First-principles data

Calculations on Ni$_{2}$Co$_{6}$Ti$_{3}$Sc (space group R3m) with SevenNet-l3i5 (machine-learned potential) (remark: doubtful: the cell and its end members may not have kept one structure) yield a mixing enthalpy with respect to R3m ScTi$_{3}$Co$_{8}$ and R3m ScTi$_{3}$Ni$_{8}$ of 2.826 meV per atom.